[LDA] LiInS2 (space group P3m1): average electron effective mass = 0.16 m₀
[PBE] Cd2ZnSeTe2 (space group Imm2): average electron effective mass = 0.06 m₀
[PBEsol] NaBiTi2O6 (sodium bismuth titanate) (space group P4mm) (remark: doubtful: it relaxed to a cell whose proportions differ from the given one's by over 8%): average electron effective mass = 0.84 m₀
[SCAN] ordered Hf0.5Zr0.5O2 (space group Pc), +0.8% uniaxial strain parallel to [010] (remark: doubtful): average electron effective mass = 1.97 m₀
[revPBE] SnSe (tin selenide), sheet, +2% equibiaxial in-plane strain (remark: doubtful): average electron effective mass = 0.24 m₀
[RPBE] Al2TaNbS8 (space group C2), biaxially strained by +3% in the (001) plane, cell otherwise fixed: average electron effective mass = 0.72 m₀
[PBE] LiFeP2O7 (space group P21) (remark: not the ground state; doubtful): average electron effective mass = 8.00 m₀
[r2SCAN] NaLiMg2F6 (space group Amm2): average electron effective mass = 0.59 m₀